First-principles data

[r²SCAN+rVV10] TiMn₂Al (P4/mmm), neutral antisite titanium on the aluminum sublattice (Ti_Al), 32-atom supercell (remark: doubtful): density of states within about 0.4 eV of the Fermi level = 0.637 states/eV per atom, spin polarisation near the Fermi level = -37.05 %, net spin moment of the cell = 27.02 μB, largest spin moment on one atom = 2.613 μB
[r²SCAN] cubic ZrAl₃, niobium substitutional on zirconium (Nb_Zr), 1/8 substitution: substitution energy = 0.9 eV
[r²SCAN] IrGe2 (Fm-3m), (110) surface, 16.7 Å film: density of states within about 0.2 eV of the Fermi level = 0.398 states/eV per atom
[HSEsol] Cs₂N₃Br (P4/mbm), (100)-oriented surface, 6.3 Å thick film: electron affinity = 1.0 eV
[r²SCAN+SOC] SrAg2Te2 (P-3m1): mean electron effective mass = 0.13 electron masses
[SevenNet-0 (machine-learned potential)] ZrFe₄Au (F-43m), manganese substitutional on iron (Mn_Fe), 1/16 substitution: substitution energy = 0.1 eV
[r²SCAN+rVV10] HgPH₃ (P2₁/m), free-standing 2D crystal, 2L: cleavage energy = 0.3 J/m²
[HSE] Zr₆Co₄AgAu (I4/mmm) (remark: doubtful: the cells may be in different spin or electronic states, so their differences needn't come from the stated change): density of states within about 0.4 eV of the Fermi level = 0.874 states/eV per atom